Formula & Space group & Method & Result \\
\hline
orthorhombic Hf$_{24}$Ge$_{15}$Bi & Imm2 & r2SCAN meta-GGA & energy of formation -0.71 eV/atom \\
triclinic Sr$_8$P$_5$F & P1 & r2SCAN meta-GGA & electronic permittivity by r2SCAN 6.66 \\